First-principles data

Compound	Space group	Case	Method	Remark	Result
dried amorphous SiO2, with strained, exposed Si and 1.4 free OH per nm²	-	F atom (bonded to Si of the surface) of reacted SiF4 (split into F3Si (on O) and F (on Si)), coverage 0.69 per nm²	HSE06 ΔSCF on r2SCAN+rVV10 geometries	its lab check passed, but had no case like this; one small patch, and a learned potential made the glass; the surface is metastable, as it has a lower form; other products may be lower	F 1s core-electron binding energy (CEBE) from the adsorbate-free substrate's vacuum level on a scale anchored to one measured line 692.73 eV
amorphous In-Ga-Zn oxide (In:Ga:Zn = 10:1:1)	-	In atom (bonded to 6 O; to 5 O without the defect; 3.80 Å from the defect) at an O vacancy holding one H (charge +1; as H on metal; the missing O was bonded to 4 In; nearest metals In at 2.1 Å, In at 2.2 Å, In at 2.3 Å, In at 2.6 Å and In at 3.5 Å)	LAK on r2SCAN geometries	such values missed their lab check, which had only other elements; a learned potential made the glass; the sign means little, as η is near 1	¹¹⁵In NQCC (C_Q) -349 MHz
dissociation of adsorbed SiH into adsorbed H and Si on Mo(110) with 10.7 preadsorbed F atoms per nm²	-	cell cross-section 1.12 nm^2	RPBE//rev-vdW-DF2	the layer has a lower arrangement that the search missed; the layer rearranges into a higher form than its reference, and a lower one may exist; the saddle is mainly another motion than the bond's breaking	transition-state destabilisation relative to the clean surface, both energies referenced to the gas (positive = less stable) 0.30 eV
the first transition state in the aqueous cleavage of the Si-H bond of Si(OSiH3)3-H (a cluster model of silicon's native oxide) by HF	-	3 further explicit waters, etchant at 1 mol/L, associative path; at this point: Si-F forms and H transfer	ωB97M-V/SMD//B3LYP-D4	-	WBI of the Si–H bond to the leaving group 0.84; IAO charge on the central Si atom 1.64 e; IAO-derived partial atomic charge on the H being displaced -0.21 e; Wiberg bond index of the forming Si–F bond 0.25
amorphous In-Ga-Zn oxide (In:Ga:Zn = 1:2:1)	-	Ga atom (bonded to 5 O; to 4 O without the defect; 3.86 Å from the defect) at an O vacancy holding one H (charge +1; as H on metal; the missing O was bonded to 3 Ga; nearest metals Ga at 1.7 Å, Ga at 2.7 Å, Zn at 3.2 Å, Ga at 3.3 Å and Zn at 3.5 Å)	DFT (r2SCAN)	such values missed their lab check; a learned potential made the glass	⁷¹Ga NMR quadrupolar coupling parameter C_Q 13.7 MHz; asymmetry parameter of the nuclear quadrupole interaction 0.88
SiPh(OMe)3 adsorbed on amorphous Al2O3 with 7.2 OH per nm²	-	molecularly adsorbed at 0.45 per nm²	r2SCAN+rVV10	one small patch, and a learned potential made the glass; the surface is metastable, as it has a lower form	net Bader charge of the adsorbate 0.02 e; shift in the local vacuum level above the surface upon adsorption -0.45 eV
m-zirconium(IV) oxide	-	copper on the zirconium site, charge 0, spin 1/2, about C1 symmetry, nucleus: Cu with 4 O at 1.81 to 1.89 Å, part of the defect, 3.07 Å from the atom with the most spin	hybrid DFT (HSE06)	not checked against measurements	⁶³Cu quadrupole coupling constant CQ 99.7 MHz; nuclear quadrupole coupling asymmetry η 0.15
polar orthorhombic (Pca21) Hf0.5Zr0.5O2 with Sr on 3.12% of the cation sites and compensating vacancies on 1.56% of the O sites	-	(001) film at +3% biaxial strain, one quasi-random Zr16Hf15SrO63 cell, single domain, axis 1 the long one and 3 along the polarization as counted from fluorite	DFT-PBEsol	not checked against measurements	elastic tensor component C11 110 GPa; elastic tensor component C22 304 GPa; elastic tensor component C33 303 GPa; elastic tensor component C23 85 GPa; elastic tensor component C13 29 GPa; elastic tensor component C12 7 GPa
isolated neutral Ca–Tl atom pair	-	interaction energy as a fraction of the bare internuclear repulsion, lowest state identified	scalar-relativistic r2SCAN	not checked against measurements	screening function at r = 0.3 Å 0.119; screening function at r = 0.35 Å 0.0933; screening function at r = 0.4 Å 0.0736; screening function at r = 0.45 Å 0.0586; screening function at r = 0.5 Å 0.0475; screening function at r = 0.6 Å 0.0323
aqueous Si-N scission with H₃PO₄ as the etching species (Si(OH)₃-NHSi(CH₃)₃ cluster for SiCN)	-	3 extra explicit H2O, [etchant] = 1 M, associative pathway	ωB97M-V/SMD//B3LYP-D4	this method missed its lab check; ωB97M-V's Si-N barriers are far below those from measured etch rates	free energy of activation ΔG_act (25 °C, max. rise from reactants or any prior minimum) 21.8 kJ mol⁻¹; log10(k_Eyring/s⁻¹) per bond at 25 °C with 1 mol/L etchant 9.0; log k2 (Eyring, per bond, k2 in M⁻¹ s⁻¹, 25 °C, infinite dilution) 9.7
HgTaS₂	R-3m	r2SCAN-relaxed structure	r2SCAN + SOC + Boltzmann transport with a constant relaxation time	the same calculation in r2SCAN missed its lab check on Hall coefficients for a constant mean free path; without dispersion, so weakly bound layers or chains may lie too far apart; the lattice has imaginary phonons at 295 K in one or more functionals; so anisotropic that a polycrystal's value can lie far from the mean	ordinary low-field Hall coefficient RH for B ∥ a at 295 K (negative for electrons) -1.17 ×10⁻¹⁰ m³/C; ordinary weak-field Hall coefficient at 295 K with the field along the c axis (negative for electron-like carriers) -2.83 ×10⁻¹⁰ m³/C; orientationally averaged weak-field ordinary Hall coefficient at 295 K -1.73 ×10⁻¹⁰ m³/C
O interstitial in amorphous Ga-Zn-O (Ga:Zn = 5:1)	-	at a site where it rests at charge 0 as a peroxide ion, with O bonded to Ga at 1.87 Å, and O bonded to Ga at 1.87 Å, Ga at 2.11 Å, Fermi level at the conduction band minimum, against ½O2	HSE06 (relaxed in HSE06)	a learned potential made the glass; not checked against measurements, and a related check on crystals missed; one site in one model	defect formation energy, q = 0 1.36 eV
wurtzite beryllium monoxide	P6₃mc	boron interstitial defect	r2SCAN with HSE06 band edges	a lower state may be missing; the guest may have taken a host atom's site; an unsure finite-size correction; such peaks were too low in GaN	emission peak energy for radiative hole capture in charge state +2 1.80 eV
amorphous In-Ga-Zn oxide (In:Ga:Zn = 3:2:1)	-	Ga atom (bonded to 5 O at 1.85 to 2.24 Å), defect-free, quenched sample 2	r2SCAN with semicore states	such values missed their lab check; a learned potential made the glass	⁷¹Ga NMR quadrupolar coupling parameter C_Q -15.2 MHz
BI on the (111) surface of copper	-	-	rev-vdW-DF2	this method missed its lab check	formation energy taking BH₃(g), HI(g) and H₂(g) as reference states -1.16 eV
amorphous In-Ga-Zn oxide (In:Ga:Zn = 1:4:1)	-	O atom (of a hydroxyl; neighbours Ga at 1.85 Å (which has 4 O), In at 2.22 Å (6 O); H at 0.969 Å; 0.97 Å from the defect) at interstitial H (charge +1; as a hydroxyl; nearest metals Ga at 2.5 Å, In at 2.7 Å, Ga at 2.8 Å, In at 3.1 Å and Ga at 3.2 Å)	LAK ΔSCF on r2SCAN geometries	a learned potential made the glass; without the cell's charged background, about 0.2 eV higher per unit of positive charge	O 1s binding energy relative to the average for oxygen in the defect-free film 1.73 eV